clean Ru(0001), reaction HfCp(NMe2)3 → Hf(C5H5)(NMe2)2* + NMe2* (HfCp(NMe2)3 = (cyclopentadienyl)tris(dimethylamido)hafnium) at a full inhibitor layer of HCOOH (bound by HCOOH → CHO2* + ½ H2; 7.6 per nm²), 1.57 nm² cell, gas at 10 Pa by transition-state theory on optB88-vdW//r²SCAN+rVV10 (remark: not checked against measurements; a structure isn't fully relaxed; from a constrained structure, not a true saddle; its electronic state is in doubt; the inhibitors move aside, over an unknown barrier; with estimated vibrations) → log10 of the rate constant of the reaction from the adsorbed state in s⁻¹ (250 °C) -41.2
a-Si₃N₄ with an areal density of 4.3 per nm² for NH₂ and 4.3 per nm² for NH, reaction Mo(CO)6 → MoC6O6(NH2)* (in which the surface's Si-N bond parts, with what it took from the surface in brackets) at a full inhibitor layer of acetylacetone (enol) (bound by Hacac + NH2* → C5H7O2* + NH3; 3.4 per nm²), less one molecule per cell,, 1.16 nm² cell, gas at 10 Pa by transition-state theory on HSE06-D3(BJ)//r²SCAN+rVV10 (remark: not checked against measurements; an unconfirmed saddle; its edge-sharing tetrahedra may be unusually reactive; one patch of a glass that a learned potential made; the slab has a lower form; with estimated vibrations) → log10 of the rate constant of the reaction from the adsorbed state in s⁻¹ (250 °C) -4.3